Calculated properties

r2SCAN+rVV10 predicts that a restructured surface of fluorine-containing amorphous HfO$_{2}$ following uptake of 0.8 HF per nm² (1.20 nm² supercell) (remark: one patch of a glass that a learned potential made) has a pre-modification mean Bader charge of surface O that becomes bonded to 1 added H of -1.28 e, a mean net atomic charge (Bader) after modification, surface O with 1 added H neighbors of -1.28 e, a mean O–Hf back-bond length before modification, for back bonds that stay intact, surface O bonded to 1 of the added H of 1.942 Å and a ⟨d(O–Hf)⟩ of the intact back bonds after modification for surface O bonded to 1 of the added H atoms of 2.163 Å.

DLPNO-CCSD(T)/CBS//B3LYP-D4 plus ωB97M-V/SMD solvation with no outer waters and a literature proton hydration energy predicts that the aqueous equilibrium C2H7O7P2⁻ ⇌ C2H6O7P2²⁻ + H⁺ (ligand, in any protonation state: 1-hydroxyethane-1,1-diphosphonate) (remark: the same calculation in ωB97M-V/SMD missed its lab check; the method's mean absolute error on like measurements is 3.2 log units) has a −log K$_{a}$ at 25 °C of 6.6.

DFT-HSE06 predicts that substitutional sulfur (SSi) in diamond cubic Si [Fd$\bar{3}$m] (ground-state structure at each charge state q) has a triply degenerate eigenvalue of the elastic dipole tensor (q = +2, E$_{F}$ = E$_{v}$, > 0 for dilatation of the crystal) of 0.0 eV.

DFT-r2SCAN predicts that the 13 O atoms (those within 4 Å of the defect) at an O vacancy holding one H (charge -1; as H on metal; the missing O was bonded to 2 In and 2 Zn; nearest metals In at 2.0 Å, Zn at 2.0 Å, In at 2.5 Å, Zn at 2.8 Å and Ga at 3.6 Å) in InGaZnO$_{4}$ in the amorphous phase (remark: not checked against measurements; a learned potential made the glass; it may ionize in a larger cell; metals trap two of the electrons, and in HSE06 such forms are almost never as stable as charge +1; without the cell's charged background, about 0.2 eV higher per unit of positive charge) has an average defect-induced change in the initial-state O 1s binding energy of the same atoms of 0.10 eV.

transition-state theory on optB88-vdW//r2SCAN+rVV10 gives the reaction O-[C4H12NSi]* + WCl5 → O-WCl4* + [C4H12NSi]Cl at a full inhibitor layer of bis(dimethylamino)dimethylsilane (bound by SiMe2(NMe2)2 + H* → SiC4H12N* + C2H7N; 1.8 per nm²) on amorphous Al2O3 with 7.2 OH per nm² (1.11 nm² cell, gas at 10 Pa) (remark: not checked against measurements; from a constrained structure, not a true saddle; one patch of a glass that a learned potential made; the slab has a lower form; the true top may be higher; with estimated vibrations) a log₁₀ of the net reaction rate per surface site (s⁻¹) at 250 °C, side reactions ignored of 3.1, a log₁₀ of the net reaction rate per surface site (s⁻¹) at 400 °C, side reactions ignored of 2.2 and a log₁₀ of the net reaction rate per surface site (s⁻¹) at 550 °C, side reactions ignored of 1.6.

DD-PBE0 on HSE06 geometries gives the germanium–vacancy complex (GeSi–VN) in β-N$_{4}$Si$_{3}$ (charge -2, spin 1/2, on the N site with 3 Si at a mean 1.74 Å, about Cs symmetry, nucleus: Si with 3 N at 1.75 to 1.80 Å and 1 Ge at 2.43 Å, 2.43 Å from the atom with the most spin, mean of 2 alike) a net spin within the atom's Voronoi cell of 0.118 electrons.

ωB97M-V/SMD//B3LYP-D4 with 12 explicit outer waters plus a DLPNO-CCSD(T) correction found without them predicts that the exchange reaction H$_{2}$O$_{2}$ + [Sb(HO$_{2}$)$_{2}$(OH)$_{4}$]⁻ ⇌ H$_{2}$O + [Sb(HO$_{2}$)$_{3}$(OH)$_{3}$]⁻ in aq. solution (ligand, in any protonation state: peroxide) (remark: not checked against measurements, and ωB97M-V/SMD's mean absolute error on binding constants is 1.8 log units) has a log K$_{eq}$ at 25 °C of -1.0.

CCSD(T) with measured sublimation enthalpies predicts that the reaction 2 Al(CH3)3(g) + 5 MoO2Cl2(g) → Mo(s) + 4 MoOCl2(g) + 2 AlCl(g) + 6 CO(g) + 9 H2(g) has a reaction enthalpy at 298 K of 13.89 eV.